Hf3C2As (P63/mmc), wavelength: 550, thickness: 10 by r2SCAN meta-GGA => b* (yellowness/blueness) 11, C* 13, planar-surface αs 49 %, visible light transmission (VLT) at 10 nm film thickness 21 %, bandwidth of hyperbolic dispersion 0.56 eV, difference in reflectivity between polarization directions at a wavelength of 550 nm 1 points
RbNi4As3 (P4/mmm), wavelength: 633, thickness: 10 by DFT (PBEsol) => b* (yellowness/blueness) 18, C* 18, planar-surface αs 44 %, visible light transmission (VLT) at 10 nm film thickness 41 %, bandwidth of hyperbolic dispersion 0.56 eV, difference in reflectivity between polarization directions at a wavelength of 633 nm 13 points
Y2NiGe6 (Cmce), wavelength: 633, thickness: 10 by r2SCAN meta-GGA => b* (yellowness/blueness) 2, C* 2, planar-surface αs 44 %, visible light transmission (VLT) at 10 nm film thickness 16 %, bandwidth of hyperbolic dispersion 0.00 eV, difference in reflectivity between polarization directions at a wavelength of 633 nm 8 points
InZr2Te4 (P2/m), wavelength: 555, thickness: 200 by DFT (PBEsol) => b* (yellowness/blueness) -5, C* 5, planar-surface αs 59 %, visible light transmission (VLT) at 200 nm film thickness 0.00 %, bandwidth of hyperbolic dispersion 0.10 eV, difference in reflectivity between polarization directions at a wavelength of 555 nm 14 points
Ti6SnSb (Pm-3), wavelength: 633, thickness: 10 by DFT (PBEsol) => b* (yellowness/blueness) -1, C* 8, planar-surface αs 40 %, visible light transmission (VLT) at 10 nm film thickness 32 %, bandwidth of hyperbolic dispersion 0.00 eV, difference in reflectivity between polarization directions at a wavelength of 633 nm 0 points
GeAs3Se6 (R3), wavelength: 2070, thickness: 10 by r2SCAN meta-GGA => b* (yellowness/blueness) -1, C* 3, planar-surface αs 66 %, visible light transmission (VLT) at 10 nm film thickness 41 %, bandwidth of hyperbolic dispersion 0.00 eV, difference in reflectivity between polarization directions at a wavelength of 2070 nm 24 points
filled skutterudite LaFe4As12 (Im-3), wavelength: 5000, thickness: 10 by r2SCAN meta-GGA => b* (yellowness/blueness) -4, C* 4, planar-surface αs 51 %, visible light transmission (VLT) at 10 nm film thickness 16 %, bandwidth of hyperbolic dispersion 0.00 eV, difference in reflectivity between polarization directions at a wavelength of 5000 nm 0 points
Nb2Mn3Al (P6_3/mmc), wavelength: 633, thickness: 10 by r2SCAN meta-GGA => b* (yellowness/blueness) 2, C* 3, planar-surface αs 40 %, visible light transmission (VLT) at 10 nm film thickness 18 %
ordered TbGe0.5Si0.5 (Amm2), wavelength: 633, thickness: 10 by DFT (PBEsol) => b* (yellowness/blueness) -3, C* 3, planar-surface αs 52 %, visible light transmission (VLT) at 10 nm film thickness 27 %, bandwidth of hyperbolic dispersion 0.42 eV, difference in reflectivity between polarization directions at a wavelength of 633 nm 8 points
Ca3Pd2Ga2 (Pbcm), wavelength: 633, thickness: 10 by DFT (PBEsol) => b* (yellowness/blueness) 10, C* 11, planar-surface αs 34 %, visible light transmission (VLT) at 10 nm film thickness 37 %, bandwidth of hyperbolic dispersion 0.00 eV, difference in reflectivity between polarization directions at a wavelength of 633 nm 16 points
Sb4PSe7 (P-3m1), wavelength: 550, thickness: 10 by r2SCAN meta-GGA => b* (yellowness/blueness) 1, C* 3, planar-surface αs 37 %, visible light transmission (VLT) at 10 nm film thickness 9 %, bandwidth of hyperbolic dispersion 0.00 eV, difference in reflectivity between polarization directions at a wavelength of 550 nm 0 points
Pd3Ge4 (R-3m), wavelength: 633, thickness: 10 by DFT (PBEsol) => b* (yellowness/blueness) 0.0, C* 0.0, planar-surface αs 32 %, visible light transmission (VLT) at 10 nm film thickness 23 %, bandwidth of hyperbolic dispersion 0.00 eV, difference in reflectivity between polarization directions at a wavelength of 633 nm 22 points